Calculated properties

When As on Ga's site near the interface of HfO2 on GaAs(110) (1.1 Å into the GaAs from interface 2, the lower (110) face of GaAs against HfO2, at a site bonded to 3 As + 1 O) is calculated with hybrid DFT (HSE06) (remark: one site in one model), the net spin magnetic moment in charge state +2 is 0.00 Bohr magnetons, the length of the shortest bond formed by the As atom, with O, charge state +2 is 1.829 Å and the Q(As) from IAO analysis, charge state +2 is 0.73 e.
When the Sc_Ga-V_Ga complex in GaN (charge -2, spin 1/2, about C1 symmetry, nucleus: Ga with 4 N at 1.95 Å, 3.49 Å from the atom with the most spin) is calculated with r²SCAN on HSE06 geometries, the ⁶⁹Ga quadrupole coupling constant is 1.98 MHz and the Voronoi spin population of the atom is -0.002 electrons.